Computed values

baddeleyite-type hafnium dioxide, Ta at an interstitial site (Ta_i), in its lowest form at each charge
functional: hybrid DFT (HSE06)
remark: not checked against measurements
(0/-1) thermodynamic transition level above the valence band edge: 5.01 eV
pressure coefficient of the (0/-1) transition level relative to the valence band maximum: 8 meV/GPa
pressure dependence of the (0/-1) level depth below E_C, d(E_C − E_T)/dP: -8 meV/GPa